First-principles data

## [Fe(CN)3(H2O)3]− in water, octahedral, quintet, ligand bound by 3 C; ligand, in any protonation state: cyanide
B3LYP-D4/C-PCM with no outer waters results
remark: a species may have a lower form
shortest Fe–C(ligand) bond length: 2.160 Å
longest bond length from Fe to the ligand's C: 2.179 Å
shortest Fe–OH2 bond length: 2.259 Å
longest Fe–water bond distance: 2.339 Å